At the r2SCAN and r2SCAN+rVV10 level, InSnO2F [P4mm, tetragonal] shows a refractive indices for light polarised (across c) of 2.146 and a refractive indices for light polarised (along c) of 2.064.